Calculated properties

Task: estimate the r2SCAN ΔSCF on r2SCAN+rVV10 geometries result for an I atom (in I3Sn; bonded to Sn, and to Zn of the surface; one of 2 alike) of the adsorbed product of the step O-H* + SnI4 → O-SnI3* + HI on hydroxylated wurtzite ZnO(0001) (5.6 bridging OH/nm²) (adsorption density 0.92 nm⁻²) (remark: not checked against measurements; the slab has an unscreened polarization field; the product may have lower forms).
Answer: EB(I 3d5/2) − EB(I 3d5/2, I bonded to Sn in SnI₄ gas) -3.38 eV, I 3d5/2 CLS in the initial-state approximation, relative to I bonded to Sn in isolated SnI₄ molecules -2.22 eV and final-state effect on the I 3d5/2 core-electron binding energy shift from I bonded to Sn in gaseous SnI₄ -1.16 eV